First-principles data

At the hybrid DFT (HSE06) level, tantalum in an interstitial position (Ta_i) in monoclinic hafnium oxide (P2_1/c) (charge -2, spin 1/2, about C1 symmetry, nucleus: Hf with 7 O at 2.03 to 2.24 Å, 5.23 Å from the atom with the most spin) (remark: hardly checked against measurements for such a metal; this charge is never the stable one; the orbital term is left out, and may be large; the isotropic part lacks core polarization) shows a principal component of A(¹⁷⁷Hf) with the smallest absolute value of 21.7 MHz, a ¹⁷⁷Hf A-tensor eigenvalue of intermediate magnitude of 22.4 MHz and a ¹⁷⁷Hf A-tensor eigenvalue of largest magnitude of 26.3 MHz.
According to hybrid DFT (HSE06), N on O's site in HfZrO4 (Pc) (polar orthorhombic phase, Hf and Zr in alternate (001) planes, charge 0, spin 1/2, on the O site with 2 Hf and 1 Zr at a mean 2.11 Å, about C1 symmetry, nucleus: Hf with 6 O at 2.04 to 2.24 Å and 1 N at 2.18 Å, 2.18 Å from the atom with the most spin) (remark: this charge is never the stable one; the isotropic part lacks core polarization) has a principal component of A(¹⁷⁷Hf) with the smallest absolute value of -17.1 MHz, a ¹⁷⁷Hf A-tensor eigenvalue of intermediate magnitude of -18.2 MHz and a ¹⁷⁷Hf A-tensor eigenvalue of largest magnitude of -19.7 MHz.